Computed values

## Nb2AuC (P63/mmc)
r2SCAN meta-GGA results
electronic DOS in a window of about ±0.4 eV centered on the Fermi energy: 0.517 states/eV per atom

## tetragonal cadmium diarsenide (P41212)
PET-OMAD-S (machine-learned potential) results
mean atomic volume: 27.0 Å³ per atom

## tetragonal Sc9ZrAl2 (P4/mmm), neutral Al(Sc) (site 3 of 4), 24-atom supercell
SCAN+rVV10 results
electronic DOS in a window of about ±0.4 eV centered on the Fermi energy: 1.191 states/eV per atom

## tetragonal Ca2RuIr3Si4 (P-4m2), Ni(Ru), substituted fraction x = 1/4
PET-OMat-S (machine-learned potential) results
substitution energy E_sub: 0.20 eV

## rhombohedral SiSbSe3 (R-3)
TASK results
hole conductivity effective mass (directional harmonic mean): 0.610 m_e

## ZrRuIrAl (F-43m), (110) surface, 8.8 Å film
PET-OMat-S+D3(BJ) (machine-learned potential) results
surface energy: 2.80 J/m2

## rhombohedral tetraarsenic triselenide (R-3m), Si(As) (3-fold site), substituted fraction x = 1/28
HSE06+D3(BJ) results
remark: doubtful: it includes the strain energy of another functional's geometry
substitution energy E_sub: 0.48 eV

## TiCoNiCu, slab cut parallel to the (110) plane, approximately 8 Å thick
r2SCAN meta-GGA results
remark: doubtful: the cells may be in different spin or electronic states, so their differences needn't come from the stated change
work function: 4.52 eV

## rhombohedral CoPt2Cu2 (R3m)
EAM (force field) results
frequency of the lowest Γ-point optical mode (negative values denote imaginary frequencies): 41.83 1/cm

## monoclinic PdV2S2Se4 (C2/m)
DFT-LDA results
electronic DOS in a window of about ±0.4 eV centered on the Fermi energy: 0.329 states/eV per atom

## orthorhombic Al2GaPAs2 (Imm2), (010) surface plane, 5.9-Å-thick slab
HSE06@PBE results
ionization energy: 5.79 eV

## monoclinic Hf2Sn2Ge4SO15 (Cm), intermediate pair configuration
PET-OMat-S (machine-learned potential) results
pair association energy (negative favors association): -0.216 eV

## D019 Co3Pt (P63/mmc), neutral V(Co), 24-atom supercell
r2SCAN meta-GGA results
electronic DOS in a window of about ±0.4 eV centered on the Fermi energy: 0.712 states/eV per atom
spin polarization P close to the Fermi level: -64.06 %
net spin magnetization integrated over the cell: 35.18 μB
max. atomic spin moment ms: 2.107 μB

## tetragonal VIr2 (I41/amd)
DFT-LDA results
total magnetic moment per atom: 0.00 μ_B/atom

## rhombohedral CaGa2As2O7 (R32)
DFT (PBEsol) results
effective mass of electrons: 1.54 m_e

## MgCdIn4O8 (R3m), neutral Mg interstitial, 28-atom cell
vdW-DF2 results
computed largest gap near EF: 0.903 eV
computed energy gap between occupied and unoccupied states: 0.000 eV